{"compound": "trisodium orthovanadate", "space_group": "Imma, No. 74", "system": "helium interstitial defect", "method": "r2SCAN", "remark": "in a cell of 16 atoms", "He–host binding energy for a single guest atom [eV]": -0.11, "volume occupied by a single inserted He atom [Å3]": 1.8}
{"compound": "Zr5Ge4", "space_group": "P1, No. 1", "system": "helium interstitial defect", "method": "r2SCAN", "He–host binding energy for a single guest atom [eV]": -0.90, "volume occupied by a single inserted He atom [Å3]": 3.3, "change in total magnetization of the cell upon insertion of one He atom [μ_B]": 0.25}
{"compound": "nickel triphosphide", "space_group": "Im-3, No. 204", "system": "helium interstitial defect", "method": "r2SCAN", "He–host binding energy for a single guest atom [eV]": -0.16, "volume occupied by a single inserted He atom [Å3]": 0.9, "change in total magnetization of the cell upon insertion of one He atom [μ_B]": 0.00}
{"compound": "Ce2SbO2", "space_group": "P-3m1, No. 164", "system": "helium interstitial defect", "method": "r2SCAN", "He–host binding energy for a single guest atom [eV]": -0.37, "volume occupied by a single inserted He atom [Å3]": 7.9, "change in total magnetization of the cell upon insertion of one He atom [μ_B]": -0.19}